DFT results

Compound & Functional & Result \\
\hline
H/F co-terminated diamond (111) (66.7% H, 33.3% F, ε = −1%) & DFT (PBEsol) & ΔE of the grafting reaction 0.270 eV per site \\
⅔ H + ⅓ Br on Si(111) at +0.7% strain & VASP (PBE) & ΔE of the grafting reaction -0.245 eV per site; ionization potential 5.10 eV; E$_{ea}$ 4.57 eV \\
Si-polar 3C-SiC(111) surface with a mixed 2:1 F/Br termination & our DFT code (LDA) & ΔE of the grafting reaction -1.02 eV per site; E$_{ea}$ 6.06 eV \\
Ge(111) terminated with 2/3 I and 1/3 Br under +3% strain & DFT (PBEsol) & ΔE of the grafting reaction -0.707 eV per site \\